compound & symmetry & method & result \\
\hline
GaRh2YGe & I4mm, No. 107 & r2SCAN & distance between the nearest rhodium and germanium atoms 2.42 Å; distance between the nearest rhodium and gallium atoms 2.45 Å; distance between the nearest yttrium and gallium atoms 3.20 Å \\
MoTbO4Cl & C2/m, No. 12 & r2SCAN & distance between the nearest molybdenum and oxygen atoms 1.74 Å; distance between the nearest terbium and oxygen atoms 2.30 Å; distance between the nearest terbium and chlorine atoms 2.72 Å \\
YbFe2 & P63/mmc & r2SCAN & shortest Fe–Fe distance 2.42 Å; distance between the nearest ytterbium and iron atoms 3.07 Å \\
AgSe2 & C2/m & r2SCAN+rVV10 & shortest Se–Se distance 2.31 Å; distance between the nearest silver and selenium atoms 2.66 Å \\
In11Ir6La5 & Cmmm, No. 65 & r2SCAN & shortest Ir–Ir distance 2.64 Å; distance between the nearest iridium and indium atoms 2.70 Å; distance between the nearest lanthanum and iridium atoms 2.87 Å; distance between the nearest lanthanum and indium atoms 3.31 Å \\
GeSiON2 & P21 & r2SCAN & distance between the nearest silicon and oxygen atoms 1.62 Å; distance between the nearest silicon and nitrogen atoms 1.72 Å; distance between the nearest germanium and oxygen atoms 1.76 Å \\
UTeI & Pmmn, No. 59 & r2SCAN+rVV10 & distance between the nearest uranium and iodine atoms 3.14 Å; distance between the nearest uranium and tellurium atoms 3.14 Å \\
In3Zr2Sc4N3 & C2/c, No. 15 & r2SCAN & distance between the nearest scandium and nitrogen atoms 2.23 Å; distance between the nearest zirconium and nitrogen atoms 2.24 Å; distance between the nearest zirconium and indium atoms 3.14 Å \\
Na2SiTeO6 & R3, No. 146 & r2SCAN & distance between the nearest silicon and oxygen atoms 1.79 Å; distance between the nearest tellurium and oxygen atoms 1.92 Å; distance between the nearest sodium and oxygen atoms 2.26 Å \\
NbAg6F12 & R-3, No. 148 & r2SCAN & distance between the nearest niobium and fluorine atoms 1.91 Å; distance between the nearest silver and fluorine atoms 2.21 Å \\
Hf3PaLi4S8 & R-3m, No. 166 & r2SCAN & distance between the nearest lithium and sulfur atoms 2.54 Å; distance between the nearest hafnium and sulfur atoms 2.59 Å; distance between the nearest protactinium and sulfur atoms 2.71 Å \\
C22H10O4 & P-1 & r2SCAN+rVV10 & distance between the nearest carbon and hydrogen atoms 1.08 Å; distance between the nearest carbon and oxygen atoms 1.22 Å; shortest C–C distance 1.39 Å \\
PtHfY & Pnma, No. 62 & r2SCAN & distance between the nearest hafnium and platinum atoms 2.65 Å; distance between the nearest yttrium and platinum atoms 2.87 Å \\
Al12GaMg16 & I-43m, No. 217 & r2SCAN & shortest Al–Al distance 2.70 Å; distance between the nearest magnesium and aluminum atoms 2.89 Å; distance between the nearest magnesium and gallium atoms 3.01 Å \\
ZnBaAs2 & I4/mmm, No. 139 & r2SCAN+rVV10 & distance between the nearest zinc and arsenic atoms 2.55 Å; shortest As–As distance 2.90 Å; distance between the nearest barium and arsenic atoms 3.33 Å \\
RhCdLa2O6 & P2_1/c, No. 14 & r2SCAN & distance between the nearest rhodium and oxygen atoms 1.99 Å; distance between the nearest cadmium and oxygen atoms 2.24 Å; distance between the nearest lanthanum and oxygen atoms 2.37 Å \\